{"compound": "trigonal Pt2In3", "space_group": "#164", "system": "point defect Au_In (11-fold site), 1/18 substitution", "method": "DFT (r2SCAN)", "remark": "doubtful", "substitution energy [eV]": 0.74}
{"compound": "Y2Te3", "space_group": "Fddd", "method": "DFT (r2SCAN)", "lattice parameter a [Å]": 8.770, "cell length b [Å]": 12.34, "unit-cell edge length c [Å]": 26.19}
{"compound": "cubic Ti3Cu", "space_group": "#223", "system": "point defect V_Cu^{0}, supercell size: 32 atoms", "method": "hybrid DFT (HSE06)", "mean density of states in a window of roughly ±0.4 eV centred on EF [states/eV per atom]": 0.730}
{"compound": "orthorhombic AlCoNiAg", "space_group": "#47", "method": "DFT (PBEsol)", "atomic volume [Å^3/atom]": 12.5}
{"compound": "TaWMoSe6", "space_group": "Cm", "method": "r2SCAN-L", "mean density of states in a window of roughly ±0.2 eV centred on EF [states/eV per atom]": 0.380}
{"compound": "RbLi2AcBi2", "space_group": "P-3m1", "system": "(11-20) surface, 4.9 Å film", "method": "DFT (r2SCAN)", "ionization potential (IP) [eV]": 3.31}
{"compound": "CaAg2S2", "space_group": "P-3m1", "system": "Zn substituting for Ag, 1 in 18", "method": "DFT (r2SCAN)", "lattice parameter a [Å]": 4.168, "unit-cell edge length c [Å]": 6.904, "average of the 7 shortest interatomic distances from the doping site [Å]": 2.709, "change in average atomic volume [%]": 0.261}
{"compound": "tetragonal BaPt2Zn4", "space_group": "#136", "system": "(100) facet, slab thickness = 3.9 Å", "method": "DFT (PBEsol)", "vacuum work function [eV]": 4.17}
{"compound": "triclinic scandium(III) telluride", "space_group": "#2", "system": "point defect Y_Sc (site 2 of 5), 1/16 substitution", "method": "DFT (r2SCAN)", "substitution energy [eV]": -0.50}
{"compound": "cubic Co3AgAl4", "space_group": "#229", "method": "DFT (r2SCAN)", "total magnetic moment per atom [μB per atom]": 0.30}
{"compound": "monoclinic Hf5C4N", "space_group": "#12", "system": "(100) facet, slab thickness = 14.1 Å", "method": "PET-OMat-S (machine-learned potential)", "surface energy γ [J m⁻²]": 3.76}
{"compound": "tetragonal TiSiC2", "space_group": "#115", "system": "point defect P_C, 3.12% P doping", "method": "r2SCAN+D3(BJ)", "calculated largest eigenvalue gap in the neighborhood of the Fermi level [eV]": 0.742, "calculated HOMO-LUMO gap [eV]": 0.000}